First-principles data

the study of doping limits (r²SCAN, against HSE06's band edges) run on CuSCN (#186) finished: n-type doping limit below the CBM = 1.96 eV
the study of doping limits (r²SCAN, against HSE06's band edges) run on Cu2MgSnSe4 (I-4) finished: n-type doping limit below the CBM = 0.25 eV, p-type doping limit above the VBM = 0.25 eV
the study of doping limits (r²SCAN, against HSE06's band edges) run on NaGe2N3 (Cmc21) finished: n-type doping limit below the CBM = -0.29 eV, p-type doping limit above the VBM = 0.92 eV, max(n-type doping limit below CBM, p-type doping limit above VBM) = 0.92 eV
the study of doping limits (r²SCAN, against HSE06's band edges) run on Ba3(PO4)2 (R-3m) finished: n-type doping limit below the CBM = 1.72 eV, p-type doping limit above the VBM = 0.81 eV
the study of doping limits (r²SCAN, against HSE06's band edges) run on ZnSr2AsN (#11) finished: n-type doping limit below the CBM = -0.089 eV, p-type doping limit above the VBM = -0.10 eV
the study of doping limits (r²SCAN, against HSE06's band edges) run on Sn7Ti3O20 (#65) finished: n-type doping limit below the CBM = -0.34 eV, p-type doping limit above the VBM = 0.95 eV
the study of doping limits (r²SCAN, against HSE06's band edges) run on Tm2Si9B36C (#8) finished: n-type doping limit below the CBM = 0.25 eV, p-type doping limit above the VBM = 0.17 eV
the study of doping limits (r²SCAN+rVV10, against HSE06's band edges) run on SnSb4Se7 (P-3m1) finished: n-type doping limit below the CBM = 0.23 eV, p-type doping limit above the VBM = -0.05 eV
the study of doping limits (r²SCAN, against HSE06's band edges) run on spinel Al2ZnS4 finished: n-type doping limit below the CBM = 0.35 eV, p-type doping limit above the VBM = 1.08 eV, max(n-type doping limit below CBM, p-type doping limit above VBM) = 1.08 eV
the study of doping limits (r²SCAN, against HSE06's band edges) run on GaLaSrO4 (#19) finished: n-type doping limit below the CBM = 1.77 eV, p-type doping limit above the VBM = 1.59 eV
the study of doping limits (r²SCAN+rVV10, against HSE06's band edges) run on In2CuAgS4 (#82) finished: n-type doping limit below the CBM = 0.00 eV, p-type doping limit above the VBM = 0.04 eV
the study of doping limits (r²SCAN+rVV10, against HSE06's band edges) run on GeSi7 (#217) finished: n-type doping limit below the CBM = -1.01 eV, p-type doping limit above the VBM = -1.39 eV